First-principles data

K2LiSrCl5 (space group Cmc21) | r²SCAN+rVV10 | EFG V_zz (Li): 0.086 ×10²¹ V/m² | lithium electric field gradient (EFG) asymmetry parameter: 0.35 | magnitude of e²qQ/h at the Li site: 0.083 MHz | highest nuclear quadrupole resonance frequency of lithium: 0.042 MHz | EFG V_zz (Sr): -1.80 ×10²¹ V/m² | strontium electric field gradient (EFG) asymmetry parameter: 0.77
alpha-DyKO8W2 | DFT-r2SCAN | nearest-neighbour W–O distance: 1.78 Å | nearest-neighbour Dy–O distance: 2.27 Å | nearest-neighbour K–O distance: 2.78 Å
CrMgNO (space group P4/mmm, no. 123) | DFT-r2SCAN | per-atom electron population of the occupied Cr(3d) states: 4.3 | normalized first moment of the occupied Cr 3d projected density of states about E_F: -2.97 eV | per-atom electron population of the occupied O(2p) states: 5.1 | normalized first moment of the occupied O 2p projected density of states about E_F: -5.94 eV | per-atom electron population of the occupied N(2p) states: 4.7 | normalized first moment of the occupied N 2p projected density of states about E_F: -2.35 eV
SrIn3 intermetallic (space group P63/mmc, no. 194) | DFT-r2SCAN | Drude plasma frequency: 5.17 eV | root mean square (RMS) electron velocity on the Fermi surface: 6.98 ×10⁵ m/s | ρ_0λ product: 14.1 ×10⁻¹⁶ Ω m² | lowest free-carrier plasma energy: 4.51 eV | highest plasma frequency ω_p in any direction: 6.28 eV | best-axis ρλ: 10.1 ×10⁻¹⁶ Ω m²
La3Ag11 intermetallic (space group Immm, no. 71) | DFT-r2SCAN | DOS at the Fermi level: 0.53 per eV per atom
SbSc6Se3 (space group P21/m, no. 11) | DFT-r2SCAN | DOS at the Fermi level: 0.61 per eV per atom
MnO4Sb (space group I41md, no. 109) | DFT-r2SCAN | average manganese spin moment with its induced spin polarisation included: 3.99 μB
BiSe2Sn4Te (space group P2/m, no. 10) | r²SCAN+rVV10 | EFG V_zz (Bi): 7.77 ×10²¹ V/m² | bismuth electric field gradient (EFG) asymmetry parameter: 0.92 | magnitude of e²qQ/h at the Bi site: 79.3 MHz | highest nuclear quadrupole resonance frequency of bismuth: 12.3 MHz | EFG V_zz (Te): 5.85 ×10²¹ V/m² | tellurium electric field gradient (EFG) asymmetry parameter: 0.22
CsPuVSe4 (space group P21/m) | r²SCAN+rVV10 | atomic volume: 30.4 Å^3/atom
lanthanum neptunium bromide (LaNpBr6) (space group P-6, no. 174) | r²SCAN+U | modulus of the Np atomic spin moment with SO coupling: 3.72 μB | net spin magnetisation including spin-orbit coupling: 3.88 μB per formula unit
Sc2MnZn3 intermetallic (space group P63/mmc, no. 194) | DFT-r2SCAN | Fermi-level DOS projected onto Sc 3d orbitals (per eV per Sc atom): 1.10 | Fermi-level DOS projected onto Mn 3d orbitals (per eV per Mn atom): 0.58 | Fermi-level DOS projected onto Zn 3d orbitals (per eV per Zn atom): 0.015
Sr3TeO6 (space group P21/c) | DFT-r2SCAN | incompressibility: 113 GPa
scandium nickel germanide (ScNi9Ge2) (space group P4/mmm, no. 123) | DFT-r2SCAN | per-atom electron population of the occupied Sc(3d) states: 2.1 | normalized first moment of the occupied Sc 3d projected density of states about E_F: -2.58 eV | per-atom electron population of the occupied Ni(3d) states: 8.9 | normalized first moment of the occupied Ni 3d projected density of states about E_F: -1.95 eV | per-atom electron population of the occupied Ge(4s) states: 1.5 | normalized first moment of the occupied Ge 4s projected density of states about E_F: -9.84 eV
scandium manganese cobalt boride (ScMnCoB2) (space group I-4m2, no. 119) | DFT-r2SCAN | shortest B–B distance: 1.83 Å | nearest-neighbour Co–B distance: 2.17 Å | nearest-neighbour Mn–B distance: 2.17 Å | nearest-neighbour Sc–B distance: 2.58 Å
Al(C4O4)(OH)·3H2O (space group P-1, no. 2) | r²SCAN+rVV10 | electron effective mass m*: 28.00 m₀
sodium lithium cobalt nitride (Na3Li2Co3N3) (space group P-62m, no. 189) | DFT-HSE06 | theoretical minimum vertical gap between the valence and conduction bands: 1.07 eV
ScTiV2O6 (space group R3) | r²SCAN+U | theoretical bandgap: 0.61 eV
CsTl2TmCl6 (space group R3) | DFT-HSE06 (remark: 4f levels left out) | theoretical minimum vertical gap between the valence and conduction bands: 5.40 eV
FeGa2NiPt2Ti2 (space group P-4m2, no. 115) | DFT-r2SCAN | logarithmic derivative of the magnetic moment with respect to volume: 1.40 | bulk modulus B: 187 GPa
cesium protactinium bromide (CsPa2Br8) (space group P-1, no. 2) | r²SCAN+rVV10 | average Bader volume of Cs: 39.6 Å3 | average Bader volume of Pa: 22.1 Å3 | average Bader volume of Br: 39.7 Å3
Sc4CuAg3 intermetallic (space group P4/mmm, no. 123) | DFT-r2SCAN (remark: metallic, and in good metals electrons carry most of the heat) | B/G: 2.49 | P-wave velocity V_P: 4.76 km/s | speed of sound (transverse waves): 2.43 km/s | Debye sound velocity v_D: 2.73 km/s | Debye temperature θ_D: 303 K | minimum lattice thermal conductivity κ_min: 0.75 W/m·K
Sr2Te3O8 (space group C2/c) | DFT-r2SCAN | shear elastic modulus: 9.4 GPa | modulus of elasticity: 24.2 GPa | Poisson coefficient: 0.29 | mass per unit volume: 4.04 g/cc | bulk modulus B: 19.0 GPa | universal anisotropy: 2.8
calcium zinc arsenide (Ca2ZnAs2) (space group Ibam, no. 72) | DFT-r2SCAN | incompressibility: 56 GPa
magnesium gold germanide (Mg2AuGe) (space group P4/mmm, no. 123) | DFT-r2SCAN | DOS at the Fermi level: 0.31 per eV per atom
C7H9NO (space group P21/c, no. 14) | r²SCAN+rVV10 | hole effective mass along b: 1.8 m₀ | hole mass 7° off the bc-plane normal: 3.0 m₀ | m_h* (7° from c): 4.0 m₀
potassium sodium rhodium hydride (KNa2RhH6) (space group P-3m1, no. 164) | DFT-r2SCAN | ⟨q_Bader⟩(K): 0.83 e | ⟨q_Bader⟩(Na): 0.85 e | ⟨q_Bader⟩(Rh): 0.06 e | ⟨q_Bader⟩(H): -0.43 e
La5ZnGa4 intermetallic (space group P4/mmm, no. 123) | DFT-r2SCAN | interband part of Im ε(ω) at a photon energy of 3 eV: 10 | interband part of Im ε(ω) at a photon energy of 5 eV: 6.8
C7H4CuNS2 (space group I-4, no. 82) | r²SCAN with spin–orbit coupling | spin splitting ΔE_VB: 0.00 meV | SOC-induced conduction-band spin splitting: 0.00 meV
francium silver plutonium selenide (FrAgPuSe3) (space group Cmcm, no. 63) | r²SCAN+rVV10 shifted to the HSE06 gap | refractive index n_a at 589 nm: 2.68 | real part of the refractive index for E ∥ b at 589 nm: 2.51 | c-axis refractive index at 589 nm: 1.89
V6WRe intermetallic (space group P4/mmm, no. 123) | DFT-r2SCAN | heat of formation: -0.18 eV atom⁻¹
vanadium rhenium oxide (VRe2O9) (space group Cmc21, no. 36) | r²SCAN+U+rVV10 | heat of formation: -1.90 eV atom⁻¹
Ni3Rh4Ir2 intermetallic (space group C2/m, no. 12), recoil-free γ-ray resonance absorption by iridium-193 | DFT-r2SCAN | Ir isomer shift relative to Ir metal: 0.72 mm/s